Compound & Space group & Case & Theory & Remark & Nearest-neighbor Gd-C distance (charge state -1) [Å] & off-centre displacement of the Gd atom at charge -1 [Å] \\
\hline
3C-silicon carbide & F$\bar{4}$3m & Gd$_\text{Si}$ center & DD-RSH-CAM & this charge state isn't settled & 2.23 & 0.01 \\